{"compound": "Y atom dissolved interstitially in amorphous Si2N2O", "system": "in the +3 charge state, mean over the most stable site of each cell", "method": "DFT-r2SCAN", "remark": "this method missed its lab check; a learned potential made the glass; the guest binds to a flaw of the glass in some cells", "separation of the yttrium atom from its closest neighbor [Å]": 2.10}